Calculated properties

Q: What does r²SCAN+rVV10 with HSE06 band edges give for Fm-3m SrSe(100) on F-43m BeSe(110)?
A: The valence band offset ΔEv (positive if lower in BeSe) is 0.831 eV and the conduction band offset ΔEc (positive if lower in BeSe) is 0.435 eV.

Q: What does r²SCAN+rVV10 with HSE06 band edges give for cubic cobalt(II,III) oxide (100) on top of cubic germanium(100)?
A: The valence band offset ΔEv (positive if lower in Ge) is -1.50 eV and the conduction band offset ΔEc (positive if lower in Ge) is 1.03 eV.

Task: estimate the r²SCAN+rVV10 with HSE06 band edges result for orthorhombic silver thiophosphate (010) on top of tetragonal tellurium dioxide (110).
Answer: valence band offset ΔEv (positive if lower in TeO2) 0.672 eV and conduction band offset ΔEc (positive if lower in TeO2) -1.16 eV

Q: What does r²SCAN+rVV10 with HSE06 band edges give for tetragonal BaCu2O2(001) on top of tetragonal AlGaAs2(001) [zincblende (100)]?
A: The valence band offset ΔEv (positive if lower in AlGaAs2) is -0.687 eV and the conduction band offset ΔEc (positive if lower in AlGaAs2) is 0.148 eV.

Q: What does r²SCAN+rVV10 with HSE06 band edges give for rhombohedral ZnPtF6(12-32) on top of hexagonal boron nitride (0001)?
A: The valence band offset ΔEv (positive if lower in BN) is -2.84 eV and the conduction band offset ΔEc (positive if lower in BN) is -4.09 eV.

Q: What does r²SCAN+rVV10 with HSE06 band edges give for rhombohedral RbTbSe2(10-14) on top of cubic indium antimonide (110) (remark: 4f levels left out)?
A: The valence band offset ΔEv (positive if lower in InSb) is -1.15 eV and the conduction band offset ΔEc (positive if lower in InSb) is 1.30 eV.

Q: What does r²SCAN+rVV10 with HSE06 band edges give for cubic lanthanum aluminate (110) on top of tetragonal copper gallium sulfide (110)?
A: The valence band offset ΔEv (positive if lower in CuGaS2) is -2.71 eV and the conduction band offset ΔEc (positive if lower in CuGaS2) is -0.0268 eV.

Q: What does r²SCAN+rVV10 with HSE06 band edges give for P4bm Ba2TiSi2O8(100) on Fm-3m CaF2(111)?
A: The valence band offset ΔEv (positive if lower in CaF2) is 2.02 eV and the conduction band offset ΔEc (positive if lower in CaF2) is -1.61 eV.

Task: estimate the r²SCAN+rVV10 with HSE06 band edges result for rhombohedral TlErS2(0001) on top of rhombohedral sodium lutetium sulfide (0001) (remark: 4f levels left out).
Answer: valence band offset ΔEv (positive if lower in NaLuS2) 1.17 eV and conduction band offset ΔEc (positive if lower in NaLuS2) -0.260 eV

Task: estimate the r²SCAN+rVV10 with HSE06 band edges result for tetragonal AlInP2(100) [zincblende (110)] on top of tetragonal Ba4As2O(001).
Answer: valence band offset ΔEv (positive if lower in Ba4As2O) -0.481 eV and conduction band offset ΔEc (positive if lower in Ba4As2O) 0.574 eV

Task: estimate the r²SCAN+rVV10 with HSE06 band edges result for I4/mmm Sr4As2O(101) on P42/mnm MgF2(100).
Answer: valence band offset ΔEv (positive if lower in MgF2) 6.70 eV and conduction band offset ΔEc (positive if lower in MgF2) -1.19 eV

Task: estimate the r²SCAN+rVV10 with HSE06 band edges result for I41/amd ZrSiO4(110) on Pnma TlAgTe(001).
Answer: valence band offset ΔEv (positive if lower in TlAgTe) -3.97 eV and conduction band offset ΔEc (positive if lower in TlAgTe) 1.64 eV